Within HSE06, a vacancy of O next to a vacancy of O in α-Al2O3 (R-3c) (charge +1, spin 1/2, about Ci symmetry, nucleus: Al with 5 O at 1.84 to 1.95 Å, with the most spin, mean of 2 alike) (remark: the isotropic part lacks core polarization) is found to have a principal ²⁷Al hyperfine value (smallest in size) of 127 MHz, a principal ²⁷Al hyperfine value (middle in size) of 127 MHz and a principal ²⁷Al hyperfine value (largest in size) of 161 MHz.
the reaction BHOH* → BH* + OH* on Ru(0001) was studied in harmonic transition-state theory on rev-vdW-DF2 (remark: this method missed its lab check on barriers), where its log10 of the backward rate constant in s⁻¹ (300 °C, per site at unit coverages) equals 5.8.
Within RPBE//r²SCAN+rVV10, the etch step (*O)SiF3 + HBr(g) → *OH + SiBrF3(g) (HBr breaking the last Si-O back bond; once the site has reacted with 2 HF) on hydroxylated α-cristobalite SiO₂(101) (4.9 OH/nm², single silanols) (cell area 1.63 nm²) (remark: r2SCAN+rVV10 missed its lab check on barriers; a higher saddle may lie on the way; the saddle covers only a later part of the step) is found to have an activation barrier (from the start of the path) of 1.23 eV, a transition-state energy (relative to the separated reactants) of 1.44 eV and an overall barrier (largest rise from any state to a later one, desorption included) of 1.44 eV.
Within r2SCAN, the F-F pair (F(O)–F(O)) in monoclinic hafnium dioxide (ground-state structure at each charge state q) (remark: not checked against measurements) is found to have a relaxation volume (charge -1, Fermi level at the valence band top) of -0.8 Å³ and a relaxation volume (charge -1, Fermi level at the conduction band bottom) of -1.7 Å³.
A Ga atom (neighbours O at 1.90, 1.94, 1.98 and 1.98 Å; H at 1.61 Å; nearest metal In at 2.97 Å; 1.61 Å from the defect) at an O vacancy holding one H (charge -1; as H on metal; the missing O was bonded to 2 In, 1 Ga and 1 Zn; nearest metals In at 2.1 Å, Ga at 2.1 Å, Zn at 2.2 Å, In at 2.3 Å and Zn at 3.3 Å) in glassy InGaZnO₄ was studied in HSE06 ΔSCF on r²SCAN geometries (remark: not checked against measurements; a learned potential made the glass; it may ionize in a larger cell; metals trap two of the electrons, and in HSE06 such forms are almost never as stable as charge +1; without the cell's charged background, about 0.2 eV higher per unit of positive charge), where its core-level Ga 2p binding-energy shift (relative to its element's mean in the defect-free film) equals 0.20 eV.
a neutral Kr atom interacting with a neutral Re atom in vacuum (head-on approach along the lowest potential curve found, at the stated c.m. energy) was studied in scalar-relativistic MP2 (remark: not checked against measurements; lacks spin-orbit coupling, which matters here), where its distance of closest approach (at 1 eV) equals 2.528 Å, its distance of closest approach (at 3 eV) equals 2.130 Å, its distance of closest approach (at 10 eV) equals 1.773 Å, its distance of closest approach (at 30 eV) equals 1.480 Å and its distance of closest approach (at 100 eV) equals 1.184 Å.
Within B3LYP-D4/C-PCM, the third TS of H₂PO₄⁻-induced Si–N bond scission in aqueous Si(NH₂)₃-N(SiH₃)₂ (a molecular model of silicon nitride) (3 further explicit waters, etchant at 1 mol/L, associative path; at this point: Si-N breaks) is found to have a Si-N distance (bond to the leaving group) of 2.491 Å and a magnitude of the imaginary frequency of 139 cm-1.
Within HSE06, a Zn-for-Si substitution (Zn(Si)) in beta-silicon nitride (spin magnetic moments of 1 and 0 μB in charge states -1 and -2, respectively) is found to have a mass-weighted displacement ΔQ between the charge states (-1/-2) of 1.12 amu^½ Å and a largest displacement of an atom between the charge states (-1/-2) of 0.09 Å.
The reaction Si-O + H2 → Si-H + H-O of one molecule with one Si-O bond in fluorine-doped silicate glass (SiOF) with 7 at% F (Si₃₆F₈O₆₈ supercell) (at the bond site of the lowest-energy saddle point identified) was studied in PBE0-D3(BJ) on r²SCAN+rVV10 geometries (remark: barely checked against measurements; the glass is a bond-switching model; probably about 0.2 eV too low, to judge by coupled cluster on molecules), where its activation barrier (from the molecule's lowest state beside the bond) equals 2.22 eV.
near-interface trivalent silicon (two Si back bonds, one O back bond), HfO₂/SiO₂ bilayer on Si(001) (0.5 Å into the Si from interface 4, the lower (001) face of Si against SiO2, total charge 0, reaction: Si-H + NH3 → Si-NH2 + H2) was studied in HISS + transition-state theory with a kT/h prefactor (remark: one path at one site in one model; the molecule starts bonded to another atom; not checked against measurements), where its log10 of the zero-point-corrected forward rate per second (at 125 °C) equals -21.1 and its log10 of the zero-point-corrected forward rate per second (at 400 °C) equals -7.0.
Within HSE06 on r²SCAN geometries, an O atom (bonded to 1 In, 2 Ga and 1 Zn at 1.85 to 2.31 Å) in non-crystalline In–Ga–Zn oxide with [In]:[Ga]:[Zn] = 1:1:2 (pristine structure from quench run 3) (remark: such values missed their lab check; a learned potential made the glass) is found to have a quadrupole coupling C_Q of ¹⁷O of 3.42 MHz.
Within ωB97X-D3(BJ), gaseous CoH(CO)4 (name: tetracarbonylhydridocobalt) is found to have a Hirshfeld charge on the Co atom of -0.06 e, a Hirshfeld charge on the H atom of -0.01 e, a least positive Hirshfeld charge on one carbonyl ligand of 0.01 e and a most positive Hirshfeld charge on one carbonyl ligand of 0.05 e.